Simulation summary

1. AlH$_{2}$ + I⁺ dissociation channel of isolated AlH$_{2}$I⁺: ωB97M-V//ωB97X-D3(BJ) (remark: not checked against measurements) energy of dissociation at 0 K 4.50 eV